r2SCAN+U+rVV10 run on Fe2OCl4 in C2/m finished: density = 3.13 g/cm³, energy above competing phases = 67 meV/atom
r²SCAN run on tetragonal AuVHf₂ in P4/nmm finished: density = 13.43 g/cm³, energy above competing phases = 49 meV/atom, cohesive energy = 5.50 eV/atom, states at Fermi level = 0.67 per eV per atom